Nd2O2Se (neodymium oxyselenide) (No. 164) / DFT (PBE) / magnetic moment per atom: 1.2 Bohr magnetons per atom
ZnSn2MgO4 (No. 99) / r2SCAN meta-GGA (remark: doubtful: it includes the strain energy of another functional's geometry) / formation enthalpy: -1.6 eV atom⁻¹
Ga4In4SSe7 (No. 6), uniaxial strain ε = +1.2% along [010] / PBE+D3(BJ) / orientationally averaged effective hole mass (harmonic average): 0.140 m_e / strain energy: 0.721 meV per atom / axial stress under uniaxial loading (tensile positive): 0.776 GPa
CdMg2O3 (No. 12) / DFT (PBE) / calculated min. direct gap: 2.387 eV
Co6NbTa (No. 123) / MACE-MPA-0 (machine-learned potential) / Hill shear modulus: 114.7 GPa / Hill-averaged Young's modulus: 296.5 GPa / elastic stiffness constant C11: 413.5 GPa / elastic stiffness constant C12: 119.0 GPa / elastic stiffness constant C13: 185.8 GPa / elastic stiffness constant C33: 338.4 GPa
CrZrCN (P4/mmm) / DFT (PBEsol) / mass per unit volume: 6.631 g/cc / ⟨dNN⟩: 2.181 angstrom / lattice parameter a: 3.085 angstrom / c: 4.454 angstrom / mean distance between the zirconium site and the 6 closest atoms: 2.196 angstrom
Ni3GeSi2 (Pmm2), -1% biaxial strain in the (001) plane / DFT (PBE) / maximum first-shell Ni–neighbour separation r_max: 2.711 angstrom / out-of-plane strain ε⊥ for the (001) orientation: 0.587 %
titanium(IV) oxide-II (No. 60) / DFT (PBE) (remark: doubtful) / conduction-band effective mass: 2.02 m_e [experiment: TiO2 (anatase, I41/amd): electron mass 1 m_e (approximate)]